With PBEsol on HSE06 geometries, we obtain for a vacancy of N in BN [F-43m] (charge +2, spin 1/2, about Td symmetry, nucleus: B with 4 N at 1.55 to 1.57 Å, 2.57 Å from the atom with the most spin, mean of 12 alike) a ¹¹B isotropic HFCC of 2.49 MHz, a ¹¹B anisotropic hyperfine constant b (A∥ = a + 2b) of 0.62 MHz and a spin-up minus spin-down electron count in the atom's Voronoi cell of 0.003 electrons.